1. B2 HoRh: rev-vdW-DF2 (remark: 4f moments left out) spin moment of rhodium 0.00 μB